* Ti3B4 [Immm, no. 71]: r2SCAN + SOC (remark: not checked against measurements) ρλ along the a axis at constant λ 8.60 ×10⁻¹⁶ Ω m², product of bulk resistivity and electron mean free path for current along b, with constant mean free path 19.6 ×10⁻¹⁶ Ω m², (ρ₀λ)_c, constant mean free path 21.4 ×10⁻¹⁶ Ω m², direction-averaged ρ₀λ product (constant mean free path approximation) 14.0 ×10⁻¹⁶ Ω m²
* lutetium monosilicide [Cmcm, no. 63], carbon dopant on a silicon site: PBEsol (remark: not checked against measurements) ΔEf relative to the most stable C site (Lu-rich limit set by E_f = 0 for a native defect) 0.00 eV, ΔEf relative to the most stable C site (Si-rich limit set by E_f = 0 for a native defect) 2.47 eV, E_f − E_f,min for C sites at mid-range chemical potentials 0.70 eV
* gas-phase dissociation WO(OMe)⁺ → W(OMe) + O⁺: ωB97M-V//ωB97X-D3(BJ) (remark: not checked against measurements; a ground state's spin is unsure) energy change on dissociation at 0 K 13.51 eV
* *CH3N(C)CH3 → *CH3N(C)CH2 + *H over W(110): RPBE//rev-vdW-DF2 (remark: not checked against measurements) reaction energy relative to isolated adsorbed species, without coadsorbate interactions -0.26 eV
* CuAu-ordered GaAlAs2, boron dopant on an aluminum site, atomically ordered alloy: DD-RSH-CAM sole stable charge state 0.00 e
* solid Ni(C6H14PSe2)2 (C6H14PSe2 has SMILES CC(C)P(=[Se])([Se-])C(C)C), crystal of discrete molecules packed in P21/c, 2 f.u. in the primitive cell: rev-vdW-DF2 (remark: this method missed its lab check on differences between like compounds) change in zero-point vibrational energy (ZPVE) upon sublimation -2.5 kJ mol⁻¹
* the aqueous cleavage of the Si-O bond of Si(OH)3-OH by HF with acetic acid, 3 further explicit waters, etchant at 1 mol/L, its parts already together, associative path: ωB97M-V/SMD//B3LYP-D4 (remark: this method missed its lab check; in ωB97M-V/SMD it lies below a neighboring minimum, so is no barrier from that side) ΔG‡(TS2, H transfer) measured from the separated reactants at 25 °C 26.8 kJ mol⁻¹
* amorphous InGaZnO4 (cooled at 3 K/ps), O atom (bonded to 2 Ga and 2 Zn; 3.04 Å from the defect) at interstitial H (charge +1; as a hydroxyl; nearest metals Zn at 2.5 Å, Zn at 2.6 Å, In at 2.7 Å, Zn at 2.9 Å and Zn at 3.0 Å): r²SCAN (remark: such values missed their lab check; a learned potential made the glass) C_Q(¹⁷O) 3.06 MHz, electric field gradient asymmetry parameter 0.32
* dissociation of an isolated SbOF3 molecule into SbOF2 and F⁻ upon capture of a free electron: CCSD(T)//ωB97X-D3(BJ) (remark: not checked against measurements) thermodynamic threshold (T = 0 K) 0.66 eV
* atomic F adsorbed on 4H-SiC(0001), with one H on each top Si atom, coverage 1.02 per nm², reacted: on 1 Si, H came loose from the slab, and in the surface 1 Si-H bond opened: ωB97M-V//r2SCAN+rVV10 (remark: not checked against measurements; other products may be lower) energy change on reactive adsorption of the gas-phase molecule (negative if exothermic) -2.64 eV
* CNH* → NH* + C* on the Al-terminated θ-CuAl2 (001) surface: r2SCAN+rVV10//rev-vdW-DF2 (remark: the same calculation in rev-vdW-DF2 missed its lab check) forward barrier Ea,fwd, referenced to the adsorbed reactant 1.04 eV
* gas-phase reaction W(vinyl)Cl5 → WCl5 + vinyl: PBE0-D3(BJ) (remark: not checked against measurements; spin-orbit coupling is treated only roughly) DH_298 (bond dissociation enthalpy) 135.4 kJ mol⁻¹, reaction entropy at 298 K and 1 bar 172 J/(mol K)
* gaseous GeBr2, name: dibromogermylene: binary-encounter-Bethe (BEB) theory on Hartree-Fock orbitals with an ωB97M-V threshold (remark: not checked against measurements) ⟨σ_ion v⟩ for Maxwellian electrons at kT_e = 2 eV 4e-16 m³/s, ⟨σ_ion v⟩ for Maxwellian electrons at kT_e = 3 eV 3.3e-15 m³/s, ⟨σ_ion v⟩ for Maxwellian electrons at kT_e = 5 eV 2e-14 m³/s, ⟨σ_ion v⟩ for Maxwellian electrons at kT_e = 10 eV 9.6e-14 m³/s
* gas-phase reaction Ni(allyl)Cp + SiH2Cl2 → NiHCp + SiHCl2CH2CHCH2: PBE0-D3(BJ)//ωB97X-D3(BJ) (remark: not checked against measurements; the saddle lies below the separated products; part of the path wasn't followed, so the barrier may be higher) 298 K activation enthalpy for the singlet channel measured from the separated-reactant asymptote 71.9 kJ mol⁻¹
* *CHCHCCH2O → *CHCHCCHO + *H over Ru(10-15): RPBE//rev-vdW-DF2 forward barrier Ea,fwd, referenced to the adsorbed reactant 0.52 eV
* amorphous mixed oxide of indium, gallium and zinc in the atomic proportions 10:1:1, O atom (bonded to 3 In and 1 Zn; 3.64 Å from the defect) at interstitial H (charge -1; as a hydroxyl; nearest metals In at 2.6 Å, Ga at 2.7 Å, In at 2.7 Å, In at 3.1 Å and Zn at 3.2 Å): r²SCAN (remark: not checked against measurements; a learned potential made the glass; metals trap two of the electrons, and in HSE06 such forms are almost never as stable as charge +1; includes a lasting rearrangement of the glass; without the cell's charged background, about 0.2 eV higher per unit of positive charge; with the core hole its sign may differ) O 1s XPS binding energy shift (initial-state approximation) referenced to the mean of all O sites in the defect-free film 0.39 eV, defect-induced initial-state shift in the O 1s binding energy of the same atom 0.04 eV
* an isolated pair of neutral Si and Kr atoms, lowest electronic state found, head-on collision, by centre-of-mass energy: scalar-relativistic Hartree-Fock (remark: not checked against measurements) minimum approach distance at an energy of 1 eV 2.352 angstrom, minimum approach distance at an energy of 3 eV 1.996 angstrom, minimum approach distance at an energy of 10 eV 1.645 angstrom, minimum approach distance at an energy of 30 eV 1.349 angstrom, minimum approach distance at an energy of 100 eV 1.023 angstrom, minimum approach distance at an energy of 300 eV 0.738 angstrom
* bare Mo(110) surface, reaction [C5H7O2]* + MoOF4 → F* + [C5H7O2]MoOF3* at a full inhibitor layer of acetylacetone (enol) (bound by Hacac → C5H7O2* + ½ H2; 3.3 per nm²), 10 Pa gas pressure, 1.54 nm² cell: transition-state theory on r2SCAN+rVV10 (remark: not checked against measurements; each molecule is taken to wait as the bound ion; from a constrained structure, not a true saddle; the adsorbed precursor is ionized, so this holds only at about one per cell; the product can fall back, so it assumes a further step that takes 1 s; with estimated vibrations) log10(r_net / s⁻¹) per site at 250 °C, competing reactions neglected -6.0, log10(r_net / s⁻¹) per site at 400 °C, competing reactions neglected -7.3, log10(r_net / s⁻¹) per site at 550 °C, competing reactions neglected -8.4
* gas-phase reaction SiH(OMe)3 → SiH(OMe)2 + OMe: a collision-limit estimate on ωB97M(2)//PBE0-D3(BJ) (remark: not checked against measurements) log10(k∞,max/s⁻¹) at 200 °C -37.0, log10(k∞,max/s⁻¹) at 300 °C -27.2, log10(k∞,max/s⁻¹) at 400 °C -20.3
* ZrI3 adsorbed on Si-terminated ZrSi2(021) (axes c < a < b): r2SCAN+rVV10//rev-vdW-DF2 (remark: the same calculation in rev-vdW-DF2 missed its lab check on binding energies) harmonic free energy of adsorption at 10 Pa and 200 °C -2.50 eV, harmonic free energy of adsorption at 10 Pa and 300 °C -2.21 eV, harmonic free energy of adsorption at 10 Pa and 400 °C -1.92 eV
* H at an interstitial site in amorphous In-Ga-Zn oxide (In:Ga:Zn = 3:1:1 at. ratio), hydroxyl O bridging Ga at 1.92 Å, Zn at 2.03 Å and In at 2.59 Å, 1.93 Å between H and the next-closest O, defect in the +1 state: r²SCAN (remark: a learned potential made the glass; this method's wavenumbers just missed their lab check) ν_O-H (harmonic) 3386 cm^-1, length of the O–H bond 0.984 angstrom, Bader charge of H 0.61 e
* amorphous SiO2 with 4.1 Si-CH3 groups/nm², C atom (in a molecule with no bond to the surface; bonded to 2 H, C and P) of intact adsorbed BuPO3H2, θ = 0.69 nm⁻²: PBEsol ΔSCF on r2SCAN+rVV10 geometries (remark: its lab check passed, but had no case like this; one small patch, and a learned potential made the glass) C 1s binding energy (referenced to the vacuum level of the adsorbate-free surface, calibrated to one measured line) 289.78 eV
* an isolated pair of neutral N and Cu atoms, lowest electronic state found, spin-unrestricted: scalar-relativistic r2SCAN ⟨S²⟩(R = 0.9 Å) 2.01, ⟨S²⟩(R = 1 Å) 2.01, ⟨S²⟩(R = 1.1 Å) 2.01, ⟨S²⟩(R = 1.2 Å) 2.01, ⟨S²⟩(R = 1.3 Å) 2.01, ⟨S²⟩(R = 1.4 Å) 2.01
* wurtzite ZnO(10-10) (initially clean) at a coverage of 0.7 HF/nm², simulation cell with a 1.34 nm² cross-section parallel to the surface: r2SCAN+rVV10 initial-state mean Bader charge of the surface oxygen atoms that go on to bond 1 added H -1.24 e, mean Bader charge of surface O bonded to 1 added H, after modification -1.25 e, mean d(O–Zn) of intact back bonds, pre-modification, surface O receiving 1 added H 1.885 angstrom, ⟨d(O–Zn)⟩ of the intact back bonds after modification for surface O bonded to 1 of the added H atoms 2.042 angstrom
* second intermediate in the aqueous cleavage of the Si-N bond of Si(OSiH3)2(NH2)-NHSiH3 (a cluster model of silicon oxynitride) by HF, 3 further explicit waters, etchant at 1 mol/L, associative path; at this point: adduct: ωB97M-V/SMD//B3LYP-D4 Si-N WBO (bond to leaving group) 0.68, IAO atomic charge at the Si centre 1.79 e, IAO charge on the leaving N -1.19 e, WBI(Si–F, new bond) 0.47
* otherwise H-covered Si(110), reaction SiH2CH3* → SiH* + CH4(g) (elimination from an adsorbed fragment; the group's CH3 leaves with one of its own H atoms) at two bonded surface atoms (Si-SiH2CH3 and Si-H), 1.25 nm² cell: rev-vdW-DF2//r2SCAN+rVV10 (remark: not checked against measurements) Ea from the start of the path 2.58 eV, energy barrier of the reverse surface reaction, from adsorbed products 1.01 eV
* TiAlN2 [I41/amd], Ni on Al's site, an ordered alloy: RPBE on r2SCAN geometries (remark: not checked against measurements) E_sol(Ni), μ_Ni = E_bulk(Ni), μ_Al = E_bulk(Al) 2.80 eV
* gaseous ZnEt(NH2)⁺, doublet, cation of: amido(ethyl)zinc: ωB97X-D3(BJ) Zn(center)–C(ligand) distance 1.928 angstrom, r(Zn-N) 2.006 angstrom, angle between the Zn–C and Zn–N bonds 180 °
* Si0.5Ge0.5(100)-(2×1) with its dimer atoms each bearing one Cl, etch step (*Ge)(*GeCl)(*Si)SiCl + HCl(g) → (*Ge)(*Si)SiCl2 + *GeHCl (HCl breaking the Si-Ge dimer bond), simulation cell with a 1.22 nm² cross-section parallel to the surface: ωB97M-V//r2SCAN+rVV10 (remark: r2SCAN+rVV10 missed its lab check on barriers; one random arrangement of the alloy) intrinsic activation energy (relative to the adsorbed reactant) 1.85 eV, energy of the TS referenced to the separated reactants 1.69 eV, transition-state energy relative to the final state, ETS − EFS 1.91 eV, highest overall barrier between any state and a later state on the energy profile 1.85 eV
* subsurface interstitial H under the Al-terminated Al3Ta(110) surface, the most weakly bound atom of an adsorbed layer of 10.0 H atoms/nm² (7 per cell), with the others left on the surface, most stable site up to 2.15 Å deep: rev-vdW-DF2 greatest distance moved by a host atom under the combined influence of the cell's H atoms 0.26 angstrom, substrate deformation energy per supercell caused by all its H atoms 0.60 eV
* Si2N2O glass, reaction Si-N + H2 → Si-H + H-N of one molecule with one Si-N bond, at one 1.75 Å bond picked as typical, with the attacked Si bonded to 1 O and 3 N, and the leaving N to 3 Si at angles of 119° and 132° to the bond, in the product: r2SCAN+rVV10 (remark: a learned potential made the glass) net atomic charge on the attacked Si (Bader) 3.06 e, q_Bader(leaving N) -2.00 e, net Bader charge on the reacting molecule's attacking H -0.70 e, Bader charge q(H) of the transferred atom 0.43 e
* amorphous mixed oxide of indium, gallium and zinc in the atomic proportions 5:1:3, O atom (neighbours Ga at 1.84 Å (which has 4 O), Zn at 2.00 Å (4 O), In at 2.20 Å (6 O), In at 2.44 Å (6 O)), melt-quench model no. 2, without defects, 1 eV smearing, energy calibration from the experimental ZnO peak position: LAK with a full core hole on r2SCAN geometries (remark: such values missed their lab check; a learned potential made the glass) O K-edge XANES onset energy at σ = 0.25 Mb 532.05 eV, O K-edge XAS centroid (528–548 eV) 538.32 eV, O K-edge NEXAFS peak position (1st of 3) 533.6 eV, energy position of oxygen K-edge XANES peak 2 of 3 537.3 eV, energy position of peak 3 of 3 in the O K-edge absorption spectrum 547.1 eV